First-principles data

Compound, Case, Functional, Remark, Segregation energy from its most stable site in bulk Rh (negative if bound) (most stable site) [eV]
"Zn in the Σ = 5 (210) symmetric tilt boundary of fcc Rh, tilt axis [001]", areal solute density 1.24 atoms/nm², GGA-PBEsol, the same calculation in r2SCAN missed its lab check, -0.32